r2SCAN run on Ge4SeSTe2, two-dimensional crystal (remark: doubtful: it includes the strain energy of another functional's geometry) finished: E_mix (reference: Ge2SeTe and Ge2STe sheets of the same type) = -1.212 meV per atom